First-principles data

r2SCAN+SOC gives free carriers (electrons) in tetragonal HfCuSiAs in P4/nmm (remark: The undoped crystal's own electrons and holes change the coefficient by 10 μV/K or more up to 10²¹ per cm³ at 300 K, up to 10²¹ at 600 K and up to 10²¹ at 900 K, and the second set's often at heavier doping and lower temperature too. Those values hang on the overlap, and on giving electrons and holes the same relaxation time. r2SCAN can close a real gap) a Seebeck coefficient at 900 K (doping 1e+18 per cm³) of -18 μV/K, a Seebeck coefficient at 900 K (doping 1e+19 per cm³) of -18 μV/K, a Seebeck coefficient at 900 K (doping 1e+20 per cm³) of -18 μV/K and a Seebeck coefficient at 900 K (doping 1e+21 per cm³) of -14 μV/K.